When As3 Ga4 P1 in P3m1 (at a pressure of 1.5 GPa) is calculated with PW91, the harmonic average of the effective mass of holes over crystal directions is 0.100 m_0.
We ran DFT (r2SCAN) on Rb2FBr in P4/mbm (+1% uniaxial strain along [100]) (remark: doubtful) and found that its harmonic average of the effective mass of holes over crystal directions is 1.090 m_0.
We ran SCAN on defect chalcopyrite zinc thiogallate in I-4 (ε_biax = -2% in the (001) plane) and found that its harmonic average of the effective mass of holes over crystal directions is 0.465 m_0.
We ran DFT (PBEsol) on lanthanum scandate (LaScO3) in P3m1 and found that its harmonic average of the effective mass of holes over crystal directions is 2.002 m_0.
We ran r2SCAN+rVV10 on indium gallium aluminum phosphide (In2Ga2AlP5) in R3m (ε_biax = -1.2% in the (0001) plane) and found that its harmonic average of the effective mass of holes over crystal directions is 0.293 m_0.
We ran PBE+D3(BJ) on Hf3 S4 Se4 Zr1 in P3m1 (ε_biax = +0.8% in the (0001) plane) and found that its harmonic average of the effective mass of holes over crystal directions is 0.331 m_0, its energy relative to the unstrained structure is 1.291 meV per atom and its mean in-plane stress (negative in compression) is 1.188 GPa.
When Al4 S1 Se2 Te1 in P3m1 (lattice parameters set to Ga4TeSe2S values) is calculated with PBE+D3(BJ), the harmonic average of the effective mass of holes over crystal directions is 0.322 m_0.
We ran GLLB-SC on InGaAl2Se6 in Cm (+2.4% biaxial strain in the (001) plane) (remark: doubtful) and found that its harmonic average of the effective mass of holes over crystal directions is 0.828 m_0.
When ScZnAlO4 in R3m (-3% biaxial strain in the (0001) plane) is calculated with DFT (PBEsol) (remark: doubtful), the harmonic average of the effective mass of holes over crystal directions is 1.808 m_0.
We ran DFT (PBEsol) on tetragonal PbTiO3 in P4mm and found that its harmonic average of the effective mass of holes over crystal directions is 0.468 m_0.
We ran DFT (PBEsol) on sodium lead oxide (Na4PbO3) in Cc and found that its harmonic average of the effective mass of holes over crystal directions is 3.199 m_0.
When strontium hafnium tin oxide (Sr2HfSnO6) in Fm-3m is calculated with DFT (r2SCAN) (remark: doubtful), the harmonic average of the effective mass of holes over crystal directions is 1.217 m_0.
When sodium bismuth oxide (NaBiO2) in C2/c (uniaxially strained by -0.75% along [001]) is calculated with DFT (PBE), the harmonic average of the effective mass of holes over crystal directions is 0.681 m_0, the energy relative to the unstrained structure is 0.379 meV per atom and the uniaxial stress σ (positive in tension) is -0.895 GPa.
When Hf2 S3 Se1 in Imm2 is calculated with DFT (PBE) (remark: doubtful: the gap is so narrow that the bands may be inverted), the harmonic average of the effective mass of holes over crystal directions is 0.348 m_0.
When Mo1 S5 Se1 W2 in Cm is calculated with PBE+D3(BJ), the harmonic average of the effective mass of holes over crystal directions is 0.682 m_0.
We ran DFT (PBEsol) on hafnium zirconium oxide (Hf3ZrO8) in I-42m (ε_biax = +2.4% in the (100) plane) (remark: doubtful) and found that its harmonic average of the effective mass of holes over crystal directions is 1.394 m_0.
We ran PBE+D3 on indium gallium oxide (In3GaO6) in R3 (remark: doubtful) and found that its harmonic average of the effective mass of holes over crystal directions is 1.702 m_0.
We ran DFT (PBE) on lanthanum zirconium oxide (La4Zr3O12) in R-3 (under biaxial strain of +1.6% in the (10-10) plane, other dimensions fixed) and found that its harmonic average of the effective mass of holes over crystal directions is 1.208 m_0, its energy relative to the unstrained structure is 5.933 meV per atom and its mean in-plane stress (negative in compression) is 4.444 GPa.
We ran DFT (PBE) on Ge1 O7 Sn1 Y2 in Cm (remark: doubtful) and found that its harmonic average of the effective mass of holes over crystal directions is 2.405 m_0.
We ran DFT (PBEsol) on cadmium zinc selenide (Cd3ZnSe4) in P2_1 (uniaxially strained by +1% along [001]) and found that its harmonic average of the effective mass of holes over crystal directions is 0.184 m_0, its energy relative to the unstrained structure is 0.321 meV per atom and its uniaxial stress σ (positive in tension) is 0.481 GPa.
When Hf3 S5 Se3 Zr1 in Pm (uniaxially strained by +1.5% along [100]) is calculated with PBE+D3(BJ), the harmonic average of the effective mass of holes over crystal directions is 0.291 m_0, the energy relative to the unstrained structure is 1.911 meV per atom and the uniaxial stress σ (positive in tension) is 1.852 GPa.
We ran DFT-LDA on InF in Fm-3m and found that its harmonic average of the effective mass of holes over crystal directions is 0.198 m_0.
We ran DFT (r2SCAN) on Ge1 N8 Sn5 in F-43m (uniaxially strained by +3% along [001]) (remark: doubtful) and found that its harmonic average of the effective mass of holes over crystal directions is 0.769 m_0.
We ran vdW-DF on magnesium zinc oxide (MgZn5O6) in P3m1 (remark: doubtful: the differences between the cells may be largely numerical noise or rounding) and found that its harmonic average of the effective mass of holes over crystal directions is 0.714 m_0.